Calculated properties

- amorphous In-Ga-Zn-O (In:Ga:Zn = 3:1:2), In atom (neighbours O at 2.10, 2.14, 2.17, 2.25 and 2.33 Å; H at 1.90 Å; nearest metal In at 3.05 Å; 1.9 Å from the defect) at interstitial H (charge -1; as H on metal; nearest metals In at 1.9 Å, In at 2.0 Å, Zn at 2.3 Å, Zn at 2.8 Å and In at 3.2 Å): HSE06 on r2SCAN geometries (remark: such values missed their lab check, which had only other elements; a learned potential made the glass; usually not the lowest form at this charge) ¹¹⁵In quadrupolar coupling constant C_Q -185 MHz, η_Q 0.86
- amorphous ternary oxide containing gallium and zinc in a mole ratio of 1 to 2, O atom (bonded to 1 Ga and 2 Zn at 1.79 to 1.93 Å), defect-free, melt-quenched sample 6: HSE06 on r2SCAN geometries (remark: such values missed their lab check; a learned potential made the glass) oxygen-17 quadrupolar coupling C_Q 4.80 MHz
- amorphous ternary oxide containing indium and zinc in a mole ratio of 1 to 5, Zn atom (neighbours O at 1.98, 2.02, 2.04 and 2.25 Å; H at 1.85 Å; nearest metal In at 3.09 Å; 1.85 Å from the defect) at an O vacancy holding one H (charge -1; as H on metal; the missing O was bonded to 2 In and 1 Zn; nearest metals In at 1.7 Å, Zn at 1.8 Å, In at 2.6 Å, Zn at 2.8 Å and In at 3.0 Å): LAK ΔSCF on r2SCAN geometries (remark: not checked against measurements; a learned potential made the glass; it may ionize in a larger cell; metals trap two of the electrons, and in HSE06 such forms are almost never as stable as charge +1; without the cell's charged background, about 0.2 eV higher per unit of positive charge) ΔBE(Zn 2p) relative to the Zn mean in the defect-free film -0.28 eV
- protonolysis reaction MoClF₅(g) + HCl(g) → MoCl₂F₄(g) + HF(g): PW6B95-D3(BJ)//ωB97X-D3(BJ) (remark: the same calculation in ωB97M-V missed its lab check on transition metals' reaction enthalpies) Δ_rH(298 K) 21.8 kJ/mol
- amorphous In-Ga-Zn-O (In:Ga:Zn = 4:1:1), O atom (neighbours Ga at 1.82 Å (which has 4 O), In at 2.08 Å (5 O), In at 2.11 Å (4 O); 2.57 Å from the defect) at an O vacancy (charge 0; the missing O was bonded to 2 In and 1 Ga; nearest metals In at 1.3 Å, In at 1.9 Å, Ga at 2.6 Å, Zn at 3.1 Å and In at 3.9 Å): HSE06 ΔSCF on r2SCAN geometries (remark: not checked against measurements; a learned potential made the glass) ΔBE(O 1s) relative to the O mean in the defect-free film -0.06 eV
- α-Al2O3 (space group R-3c), Zr on Al's site next to Zr on Al's site, charge +1, spin 1/2, about D3 symmetry, nucleus: Zr with 6 O at 2.02 to 2.16 Å, part of the defect and with the most spin, mean of 2 alike: DD-PBE0 on HSE06 geometries (remark: not checked against measurements) C_Q(⁹¹Zr) -21.3 MHz
- a free-standing (010) film of 6 cation layers cut from polar orthorhombic (Pca21) Hf0.5Zr0.5O2, polar axis c, Hf and Zr in alternate planes, 2×1 cell, bare, doped with 2 Y for Hf and 1 O vacancy per 53 Å² cell, dopants in the middle layers: r2SCAN+rVV10 (remark: not checked against measurements; the k-mesh can miss a band edge) ionization potential (IP) at the face with the higher vacuum level 8.08 eV, E_vac − E_VBM at the surface with the lower E_vac 7.94 eV, E_EA on the high-vacuum-level side of the film 4.47 eV, E_vac − E_CBM on the side where the vacuum level is lower 4.33 eV, calculated E_gap (counting any surface states) 3.60 eV
- ZnTe (space group F-43m), Cu on Zn's site, net spin 1 μB at charge 0 and 0 μB at charge -1: HSE06 acceptor level (0/-) above E_v 0.20 eV, acceptor level (0/-) below E_c 2.04 eV; vs experiment: ZnTe (F-43m): defect level above the valence band = 0.15 eV (for Cu, acceptor, Zn site), defect level above the valence band = 150 meV (for Cu, acceptor)
- the aqueous cleavage of the Si-H bond of SiF3-H by F⁻ with NH4⁺, 3 further explicit waters, etchant at 1 mol/L, its parts already together, associative path: PBE0-D3(BJ)/SMD//B3LYP-D4 (remark: this method missed its lab check) Gibbs free energy barrier at 25 °C (largest rise from the reactants or any preceding minimum) 60.6 kJ/mol, log10 of the Eyring rate constant per bond (s⁻¹) at 25 °C and 1 M preassociated etchant 2.2
- tetragonal Ti₂N (space group No. 136), Ir at an interstitial site (Irᵢ): RPBE on r2SCAN geometries (remark: not checked against measurements; a lower, disordered structure isn't counted) solution energy of Ir relative to bulk Ir 3.88 eV
- amorphous ternary oxide containing indium and gallium in a mole ratio of 1 to 5, O atom (bonded to 1 In and 2 Ga; 2.78 Å from the defect) at an O vacancy holding one H (charge +1; as H on metal; the missing O was bonded to 1 In and 2 Ga; nearest metals Ga at 1.8 Å, In at 2.3 Å, Ga at 3.0 Å, Ga at 3.6 Å and Ga at 3.7 Å): r²SCAN (remark: not checked against measurements; a learned potential made the glass; includes a lasting rearrangement of the glass; without the cell's charged background, about 0.2 eV higher per unit of positive charge; with the core hole its sign may differ) ΔE_B(O 1s, initial state) with respect to the pristine-film O average 0.10 eV, O 1s binding energy shift in the initial-state approximation, relative to the same atom without the defect -0.13 eV
- SiH₂I₂* → SiHI₂* + H* on F-precovered, Si-terminated TaSi₂(101̄2) (15.7 F/nm²), in-plane cell area 1.53 nm²: optB88-vdW//rev-vdW-DF2 (remark: the same calculation in rev-vdW-DF2 missed its lab check on clean surfaces' barriers; the layer has a lower arrangement that the search missed; the surface itself rearranges; the layer rearranges into a lower form than its reference; the search may have missed a lower arrangement of the layer; may include a further rebuilding of the surface; it binds differently on the clean surface; the clean surface's value is doubtful) transition-state energy relative to that on the clean surface, both referenced to the gas phase 1.45 eV
- amorphous In-Ga oxide (In:Ga = 1:2), In atom (bonded to 6 O; to 5 O without the defect; 2.61 Å from the defect) at interstitial H (charge +1; as a hydroxyl; nearest metals Ga at 2.5 Å, In at 2.6 Å, Ga at 2.7 Å, Ga at 2.8 Å and In at 3.2 Å): LAK on r2SCAN geometries (remark: such values missed their lab check, which had only other elements; a learned potential made the glass) ¹¹⁵In quadrupolar coupling constant C_Q 323 MHz
- beta-Si₃N₄, C at the N position paired with a Si-on-N antisite defect (CN–SiN), charge +1, spin 1/2, on the N site with 3 Si at a mean 1.73 Å and the N site with 3 Si at a mean 1.73 Å, about C1 symmetry, nucleus: Si with 3 N at 1.69 to 1.70 Å and 1 Si at 2.32 Å, 2.32 Å from the atom with the most spin: HSE06 (remark: this charge is never the stable one) Voronoi spin population of the atom 0.181 electrons, PAW-sphere s spin population of the atom 0.012 electrons, p contribution to the site's PAW-sphere spin magnetisation 0.057 electrons, d-projected spin magnetization within the atom's PAW sphere 0.030 electrons
- HfZrO₄ (space group No. 7), Y at the Hf position paired with H at an interstitial site (Y_Hf–Hᵢ), polar orthorhombic phase, Hf and Zr in alternate (001) planes, charge +1, spin 1/2, about C1 symmetry, nucleus: O with 2 Zr at 2.11 to 2.16 Å, 1 O at 2.34 Å and 1 Y at 2.38 Å, with the most spin: r2SCAN on HSE06 geometries oxygen-17 quadrupole coupling constant (QCC) -8.80 MHz, Voronoi spin population of the atom 0.537 electrons
- clean Ru(0001) surface, band of the skeletal bend at C bonded to O and W (mixed with the skeletal bend at W bonded to five C and four Ru; the higher in wavenumber of 2 such; 5 modes per cell) at the reacting site after the step W(CO)6 → W(CO)5* + CO*, in-plane cell area of 1.0 nm²: r2SCAN+rVV10 (remark: such values missed their lab check in r2SCAN+rVV10; the product may have lower forms) harmonic vibrational frequency (intensity-weighted average) 513 cm⁻¹